SnSiO4 (No. 5) / DFT (LDA) / CBM effective mass: 0.58 mₑ
4H-SiC, biaxially strained by +1% in the (0001) plane / GFN1-xTB (tight binding) / CBM effective mass: 0.54 mₑ; vs experimental value: unstrained SiC (4H, P63mc): electron mass 0.36 m_e (300 K)